rMS-RPBEl gives RhCo2Ni (space group Pmm2, orthorhombic) ((001)-plane biaxial strain: +1.5%) a DOS near E_F (about ±0.2 eV) of 0.771 states/eV per atom, a mean magnitude of the group velocity on the Fermi surface of 3.439 10⁵ m/s, a spin polarization ratio near the Fermi energy of -39.77 % and a largest single-site spin moment (m_max) of 1.975 μ_B.